{"compound": "Na2Li2AgCl3Br2", "space_group": "Imm2, No. 44", "method": "PBE0", "remark": "doubtful: it includes the strain energy of another functional's geometry", "ΔE_mix vs. Immm Na4AgCl3Br2 and Immm Li4AgCl3Br2 [meV atom⁻¹]": 14.25}